Computed values

O vacancy near the SiO2/4H-SiC interface on the polar basal-plane faces, 0.7 Å into the amorphous SiO2 from interface 2, the C face, (000-1), of 4H-SiC against SiO2, at a site bonded to 1 C + 1 Si by TASK (remark: one site in one model; one charge is only metastable; the defect moves or rebonds away from this site; the same calculation in HSE06 missed its lab check) → 0/-2 trap level above the valence band edge of 4H-SiC 3.09 eV